First-principles data

Compound	Space group	Case	Theory	Result
rhombohedral CoNi2Cu	R-3m	-	GGA-PBEsol	min. optical phonon freq. at Γ (imag. as negative) 102.6 cm-1
C54 titanium digermanide	-	+0.5% (001) biaxial strain	HSE06 hybrid DFT	min. optical phonon freq. at Γ (imag. as negative) 93.65 cm-1
rhombohedral SrSbH	R3m	-	PET-OMat-S (machine-learned potential)	min. optical phonon freq. at Γ (imag. as negative) 96.00 cm-1
BaAu2Sn2	I4/mmm	on the lattice of BaAu2Ga2	PET-OMAD-S (machine-learned potential)	min. optical phonon freq. at Γ (imag. as negative) 58.21 cm-1
tetragonal ordered Sn0.5Ge0.25Si0.25	P-4m2	-	MACE-MPA-0 (machine-learned potential)	min. optical phonon freq. at Γ (imag. as negative) 66.59 cm-1
rhombohedral BaNiSn2	R-3m	constrained to the BaPdSn2 lattice	MACE-MPA-0 (machine-learned potential)	min. optical phonon freq. at Γ (imag. as negative) 59.91 cm-1
tetragonal BaCu2GaGe	I-4m2	-	PET-MAD-S 1.6 (machine-learned potential)	min. optical phonon freq. at Γ (imag. as negative) 59.53 cm-1
cubic ordered Cd0.75Hg0.25Se	P-43m	-	Stillinger-Weber (force field)	min. optical phonon freq. at Γ (imag. as negative) 83.32 cm-1
ScZn2	P6/mmm	-2% biaxial strain in the (0001) plane	HSE06 hybrid DFT	min. optical phonon freq. at Γ (imag. as negative) 115.7 cm-1
monoclinic Ca2BiSbO6	C2/m	-	GGA-PBEsol	min. optical phonon freq. at Γ (imag. as negative) 35.27 cm-1; average high-frequency dielectric constant 5.089; polarization-averaged long-wavelength refractive index 2.256
B2 IrAl	Pm-3m	-2.25% strain along [001], no Poisson relaxation	GGA-PBEsol	min. optical phonon freq. at Γ (imag. as negative) 307.4 cm-1
ilmenite-type ZnGeO3	R-3	-	GGA-PBEsol	min. optical phonon freq. at Γ (imag. as negative) 125.8 cm-1; mean κ_lat (T = 300 K) 8.887 W/mK; lattice thermal conductivity κ_⊥ (normal to c) at 300 K 10.04 W/mK; κ_L,c(300 K) 6.588 W/mK; isotropic average of the lattice thermal conductivity tensor at 300 K in the absence of isotopic disorder 9.034 W/mK